DFT results

orthorhombic Pd6B (Fddd); r2SCAN; nearest neighbours (Pd–B) 2.05 Å
cubic Ir7Y4Si6 (Im-3m); r2SCAN; interband ε2 (3 eV) 17; interband ε2 (5 eV) 11
monoclinic NpSrK2Cl8 (P2/m); r2SCAN+rVV10; magnetisation 0.10 T
trigonal Bi2GdLi2Na (P-3m1); r2SCAN; field gradient Vzz (Bi) 4.60 ×10²¹ V/m²; field gradient's asymmetry (Bi) 0.04; quadrupole coupling size (Bi) 47.0 MHz; highest NQR line (Bi) 7.83 MHz
tetragonal Al3Au4MgCa2 (P-4m2); r2SCAN; states at the Fermi level per eV per atom of its element (Ca 3d) 0.54; states at the Fermi level per eV per atom of its element (Au 5d) 0.095; states at the Fermi level per eV per atom of its element (Al 3p) 0.72
CsRbTl2Te2 (P-3m1); r2SCAN+rVV10; electrons per atom (filled shells, Tl 6p) 1.3; electrons per atom (filled shells, Te 5s) 1.8; band centre from the valence band top (filled shells, Te 5s) -10.12 eV; electrons per atom (filled shells, Te 5p) 4.7; band centre from the valence band top (filled shells, Te 5p) -1.51 eV
SrMgSi2 (Pnma); r2SCAN; unscreened plasma energy of free electrons 2.30 eV; least unscreened plasma energy over polarisations 1.80 eV; lowest plasmon 13.32 eV; sunlight absorbed by an opaque piece 56 %; daylight through a 10 nm film 30 %; width of hyperbolic range 0.00 eV
orthorhombic Al3AuHf2 (Fmmm); r2SCAN; unscreened plasma energy of free electrons 2.67 eV; least unscreened plasma energy over polarisations 2.19 eV; lowest plasmon 15.34 eV; sunlight absorbed by an opaque piece 45 %; daylight through a 10 nm film 22 %; width of hyperbolic range 0.00 eV